compound	space group	case	functional	remark	result
CoPO4 (cobalt(III) phosphate)	Pna2_1	-	r²SCAN+U	-	electron band mass 15.00 mₑ
NaBa3IrO6	R-3c	193Ir Mössbauer spectrum	r²SCAN	-	Ir isomer shift relative to Ir metal -0.04 mm/s
Mn3SiN	Cmcm	-	r²SCAN	-	ΔE_f -0.44 eV/atom
Ni2PtZn2	C2/m	-	r²SCAN	-	unscreened plasma energy of the conduction electrons 4.90 eV; smallest principal Drude plasma energy ħω_p 4.70 eV; lowest plasmon energy 15.63 eV; plasmonic figure of merit −ε′/ε″ at 633 nm 0.37; solar energy absorption of an opaque layer 36 %; VLT (10 nm film) 26 %
MgNi2O3	P-3m1	-	r²SCAN+U	-	mean net atomic charge of Mg from Bader analysis 1.75 e; mean net atomic charge of Ni from Bader analysis 1.29 e; mean net atomic charge of O from Bader analysis -1.44 e
CeCu2In	Fm-3m	-	r²SCAN	-	Re(ε) at 633 nm -3.4; imaginary relative permittivity (2nk) at 633 nm 10
ordered Ba0.5Sr0.5ZnOTe	P3m1	-	r²SCAN	-	bulk modulus B_0 49 GPa
Cu3Zn4	P6_3/m	-	r²SCAN	-	wavelength of the reflectance dip 490 nm; R at the reflectance dip 31 %
C12H18N2O2	P2_1/c	-	r²SCAN+rVV10	-	Bader volume averaged over C sites 7.3 Å3; Bader volume averaged over H sites 6.1 Å3; Bader volume averaged over O sites 16.9 Å3; Bader volume averaged over N sites 11.1 Å3
NaBaAs	P-62m	-	r²SCAN+rVV10	-	mean net atomic charge of Na from Bader analysis 0.77 e; mean net atomic charge of Ba from Bader analysis 1.24 e; mean net atomic charge of As from Bader analysis -2.01 e
RbTbTe2	R-3m	-	HSE06	4f levels left out	theoretical band-gap energy 1.93 eV
Ca3Zn9Al2	Immm	-	r²SCAN	-	Re(ε) at 633 nm -14; imaginary relative permittivity (2nk) at 633 nm 22